First-principles data

r2SCAN meta-GGA run on tetragonal Hf-Ru-In compound HfRuIn₅ in P4/mmm finished: N(E_F) with SOC = 0.42 per eV per atom
r2SCAN meta-GGA run on tetragonal Sr-Au-Ga compound SrAu₃Ga₄ in P4/mmm finished: N(E_F) with SOC = 0.34 per eV per atom
r2SCAN meta-GGA run on tetragonal Ba₂Au₄Ga₃Si (barium gold gallium silicide) in P4̄m2 finished: N(E_F) with SOC = 0.55 per eV per atom
r2SCAN+rVV10 run on orthorhombic La₄SnSe₂S in Imma finished: N(E_F) with SOC = 0.40 per eV per atom